First-principles data

DFT-PBEsol gives the (110) surface plane of VMo$_9$As$_8$ (#83) a surface formation energy of 1.20 J/m².

r²SCAN+rVV10 gives the (11-22) surface plane of Mg$_2$Al$_2$Si$_6$C$_7$O$_3$ (#164) a surface formation energy of 2.90 J/m².